Computed values

At the PBEsol level, rutile-type O$_2$Rh (+2.25% uniaxial strain along [110]) shows a near-Fermi-level density of states (DOS, window half-width ≈ 0.2 eV) of 0.612 states/eV per atom, an E$_{strain}$ of 6.212 meV atom⁻¹ and a σ (uniaxial, tension positive) of 8.789 GPa.
According to PET-OMAD-S (machine-learned potential), Sr2TiSnO6 (P4/mmm) (at 6 GPa) (remark: without LO-TO splitting) has a highest Γ-point phonon frequency of 837 cm⁻¹.